Calculated properties

| formula | space group | system | theory | result | experiment |
|---|---|---|---|---|---|
| Na2SrMgV2O8 | P-3m1 | - | r2SCAN | density 3.56 g/cm³; energy above competing phases -8 meV/atom; cohesive energy 5.46 eV/atom | - |
| BiCdO2Br | Amm2 | (015) surface, against: water | HSE06, with the vacuum from r2SCAN+rVV10 | ionisation energy by HSE06 6.46 eV; electron affinity by HSE06 3.42 eV | - |
| AlMgNaF₆ | #188 | - | r2SCAN | formation energy -3.67 eV/atom | - |
| MgBa₃Te₂S₃(112̄0) slab | #193 | - | r2SCAN+rVV10 | surface energy 0.49 J/m2 | - |
| NaMgPtSn | F-43m | - | r2SCAN | calculated band gap 0.00 eV | - |
| Ir₂BaSi₂(001) slab | #139 | same orientation, cut at a different position | PBE | surface energy 0.89 J/m2 | - |
| BP | #186 | - | r2SCAN | density 2.97 g/cm³; cohesive energy 5.27 eV/atom | BP (sphalerite, F-43m): density = 2.97 g/cm³ (theoretical (X-ray) density); BP (zincblende, F-43m): cohesive energy = 5.2 eV per atom |
| Pt₂Si(110) slab | #225 | - | PBE | work function 5.18 eV | Pt2Si (I4/mmm): work function = 5.6 eV |